Calculated properties

At the MEAM (force field) level, orthorhombic Mn₂FeNi₉ (Cmmm) shows a lowest optical phonon at the zone centre (negative if imaginary) of 110.1 cm⁻¹.
According to r2SCAN, orthorhombic Mg₃Zr₂O₇ (Cmc2₁) (with the lattice vectors of Mg₃Ti₂O₇) has a calculated smallest direct gap of 4.930 eV.
At the Tersoff (force field) level, orthorhombic GeSi₃ (Fmm2) (ε_[001] = -1.5%, uniaxial) shows a volume of 22 Å³/atom.
At the PET-OMat-S (machine-learned potential) level, cubic Ni₃Sb (Pm3̄m) shows a lowest optical phonon at the zone centre (negative if imaginary) of 140.8 cm⁻¹.
At the rev-vdW-DF2 level, tetragonal InNaO (P4/mmm) ((001) biaxial strain, ε = +1%) shows a density of states within about 0.2 eV of the Fermi level of 0.228 states/eV per atom, a mean Fermi velocity of 5.461 10⁵ m/s, an energy relative to the unstrained cell of 0.887 meV/atom and a mean in-plane stress, positive in tension of 0.842 GPa.
According to PBE, trigonal GaB₂N₂As (P3m1) (5 GPa) has a density of states within about 0.2 eV of the Fermi level of 0.042 states/eV per atom.
According to PBEsol, theta-CuGa2 (P4/mmm) (-0.75% biaxial strain in the (001) plane) has a density of states within about 0.2 eV of the Fermi level of 0.257 states/eV per atom, a mean Fermi velocity of 10.82 10⁵ m/s, an energy relative to the unstrained cell of 0.940 meV/atom and a mean in-plane stress, positive in tension of -1.218 GPa.
At the MACE-MPA-0 (machine-learned potential) level, tetragonal TaNbRu₂ (P4/mmm) shows a shear modulus (Hill average) of 65.39 GPa, a Young's modulus (Hill average) of 177.1 GPa, an elastic constant C11 of 324.2 GPa, an elastic constant C12 of 121.6 GPa, an elastic constant C13 of 142.9 GPa and an elastic constant C33 of 360.6 GPa.
According to PET-OMAD-S (machine-learned potential), trigonal Cd₄Zn₂S₅Te (P3m1) has a formation energy of -0.6 eV/atom.
According to PET-OMat-S (machine-learned potential), monoclinic VSiC₂ (Pm) has a shear modulus (Hill average) of 72.60 GPa, a Young's modulus (Hill average) of 193.5 GPa, a Poisson's ratio (Hill average) of 0.332, a longitudinal speed of sound in a polycrystal of 8.671 km/s, a transverse speed of sound in a polycrystal of 4.345 km/s and an elastic Debye temperature of 650.0 K.
According to SevenNet-l3i5 (machine-learned potential), monoclinic GeCSi₆ (Pm) ((001) biaxial strain, ε = -3%) has a volume of 18 Å³/atom.
According to GFN1-xTB (tight binding), cubic SiSn (Pm3̄m) has an energy relative to the C222 structure of 148.7 meV/atom.